| Compound | System | Functional | Voronoi spin population of the atom [electrons] |
|---|---|---|---|
| baddeleyite-type hafnia | Ti_Hf–Si_Hf pair, charge -1, spin 1/2, about C1 symmetry, nucleus: Hf with 7 O at 2.05 to 2.25 Å, 3.33 Å from the atom with the most spin | PBEsol on HSE06 geometries | 0.008 |